## Ag6ThF12 (R-3)
r2SCAN results
⟨q$_{Bader}$⟩(Ag): 0.97 e
⟨q$_{Bader}$⟩(Th): 2.98 e
⟨q$_{Bader}$⟩(F): -0.73 e

## CaAgAl (No. 187)
r2SCAN results
⟨q$_{Bader}$⟩(Ca): 1.37 e
⟨q$_{Bader}$⟩(Ag): -1.45 e
⟨q$_{Bader}$⟩(Al): 0.08 e

## Cu2PtF6 (C2/c)
r2SCAN+U+rVV10 results
⟨q$_{Bader}$⟩(Cu): 1.36 e
⟨q$_{Bader}$⟩(Pt): 1.23 e
⟨q$_{Bader}$⟩(F): -0.66 e

## ScGaO$_3$ (No. 15)
r2SCAN results
⟨q$_{Bader}$⟩(Sc): 2.13 e
⟨q$_{Bader}$⟩(Ga): 1.94 e
⟨q$_{Bader}$⟩(O): -1.36 e

## Ta$_5$Cu (No. 65)
r2SCAN results
⟨q$_{Bader}$⟩(Ta): 0.16 e
⟨q$_{Bader}$⟩(Cu): -0.81 e

## AgAs2O6 (C2/c)
r2SCAN results
⟨q$_{Bader}$⟩(Ag): 1.16 e
⟨q$_{Bader}$⟩(As): 2.83 e
⟨q$_{Bader}$⟩(O): -1.14 e

## HfPd$_9$In$_2$ (No. 123)
r2SCAN results
⟨q$_{Bader}$⟩(Hf): 1.87 e
⟨q$_{Bader}$⟩(Pd): -0.39 e
⟨q$_{Bader}$⟩(In): 0.83 e

## ordered Rb$_{0.375}$K$_{0.625}$H (No. 166)
r2SCAN results
⟨q$_{Bader}$⟩(Rb): 0.77 e
⟨q$_{Bader}$⟩(K): 0.79 e
⟨q$_{Bader}$⟩(H): -0.78 e

## CoIr$_2$Pd (No. 166)
r2SCAN results
⟨q$_{Bader}$⟩(Co): 0.47 e
⟨q$_{Bader}$⟩(Ir): -0.25 e
⟨q$_{Bader}$⟩(Pd): 0.03 e

## SrMoON$_2$ (No. 26)
r2SCAN results
⟨q$_{Bader}$⟩(Sr): 1.60 e
⟨q$_{Bader}$⟩(Mo): 2.38 e
⟨q$_{Bader}$⟩(O): -1.26 e
⟨q$_{Bader}$⟩(N): -1.36 e

## Cs$_2$H$_2$As$_2$O$_7$ (No. 15)
r2SCAN results
⟨q$_{Bader}$⟩(Cs): 0.91 e
⟨q$_{Bader}$⟩(H): 0.65 e
⟨q$_{Bader}$⟩(As): 2.77 e
⟨q$_{Bader}$⟩(O): -1.24 e

## Pd$_2$RhGe (No. 69)
r2SCAN results
⟨q$_{Bader}$⟩(Pd): -0.20 e
⟨q$_{Bader}$⟩(Rh): -0.18 e
⟨q$_{Bader}$⟩(Ge): 0.57 e

## Cs2UCl2F4 (C2/m)
r2SCAN+U results
⟨q$_{Bader}$⟩(Cs): 0.91 e
⟨q$_{Bader}$⟩(U): 2.72 e
⟨q$_{Bader}$⟩(Cl): -0.77 e
⟨q$_{Bader}$⟩(F): -0.75 e

## C$_{18}$H$_{12}$CrN$_3$O$_2$ (No. 2)
r2SCAN+rVV10 results
⟨q$_{Bader}$⟩(N): -1.15 e
⟨q$_{Bader}$⟩(H): 0.08 e
⟨q$_{Bader}$⟩(Cr): 1.81 e
⟨q$_{Bader}$⟩(C): 0.17 e
⟨q$_{Bader}$⟩(O): -1.20 e

## Pd$_2$OF$_2$ (No. 1)
r2SCAN results
⟨q$_{Bader}$⟩(Pd): 1.02 e
⟨q$_{Bader}$⟩(O): -0.80 e
⟨q$_{Bader}$⟩(F): -0.62 e

## C$_{14}$H$_{26}$CdN$_2$O$_{14}$S$_2$ (No. 2)
r2SCAN+rVV10 results
⟨q$_{Bader}$⟩(N): -0.86 e
⟨q$_{Bader}$⟩(H): 0.42 e
⟨q$_{Bader}$⟩(Cd): 1.44 e
⟨q$_{Bader}$⟩(C): 0.07 e
⟨q$_{Bader}$⟩(O): -1.32 e
⟨q$_{Bader}$⟩(S): 3.38 e